Calculated properties

formula; symmetry; functional; result
ordered Hf0.5Ti0.5Rh; P4/mmm; r2SCAN meta-GGA; "wavelength (dip in reflectance) 440 nm; reflectance (dip in reflectance) 44 %"
NaBa4B3N6; Im-3m; r2SCAN meta-GGA; "mean Bader basin volume (Na) 8.4 Å³; mean Bader basin volume (Ba) 25.2 Å³; mean Bader basin volume (B) 4.0 Å³; mean Bader basin volume (N) 21.1 Å³"
Ti6RuSn2; P-62m; r2SCAN meta-GGA; "electrons per atom (filled shells, Sn 5p) 3.2; band centre from the Fermi level (filled shells, Sn 5p) -3.09 eV"
BiFe2Cl8; C2/m; r²SCAN+U+rVV10; magnetic moment 0.00 μB per atom